[HSE06] Mg5CdTeS2Se3 [Pmm2]: mixing energy relative to Mg5CdS3Se3 and Mg5CdTe3Se3 in the Pmm2 structure = 22.36 meV per atom